{"formula": "W solute at the Σ5(210)[001] STGB in fcc Cu", "case": "one impurity atom per 0.86 nm²", "xc": "PBEsol", "remark": "the same calculation in r2SCAN missed its lab check", "solute segregation energy to the lowest-energy site from a substitutional site in bulk Cu (negative if bound) [eV]": -0.34}